1. Si_Ni at the (110) twin boundary of MnP-type NiSi, preferred site, one antisite in every 0.68 nm²: r²SCAN shortest Si-Ni interatomic distance around the antisite 2.41 angstrom, d_min(Si-Si) from the antisite atom 2.43 angstrom, AIM charge of the Si antisite 0.04 e, Voronoi cell volume of the Si antisite atom 12.5 Å^3